DFT results

amorphous InGaZnO4, Ga atom (bonded to 4 O; 3.58 Å from the defect) at an O vacancy holding one H (charge +1; as H on metal; the missing O was bonded to 3 In and 1 Ga; nearest metals In at 2.2 Å, Ga at 2.3 Å, In at 2.3 Å, In at 2.7 Å and Ga at 3.6 Å) by HSE06 on r2SCAN geometries (remark: such values missed their lab check; a learned potential made the glass) => quadrupole coupling C_Q of ⁷¹Ga -13.0 MHz
isolated neutral Y–Os atom pair, most stable electronic state found, E = 0 for the dissociated atoms by scalar-relativistic r2SCAN (remark: not checked against measurements; lacks spin-orbit coupling, which matters here) => interaction energy (1.1 Å apart) 135.2 eV, interaction energy (1.2 Å apart) 81.42 eV, interaction energy (1.3 Å apart) 47.96 eV, interaction energy (1.4 Å apart) 27.00 eV, interaction energy (1.5 Å apart) 13.93 eV, interaction energy (1.6 Å apart) 5.957 eV